Calculated properties

Calculations on wolframite-type ScTaO4 (P2/c) with r2SCAN yield a volume of 11.6 Å³/atom.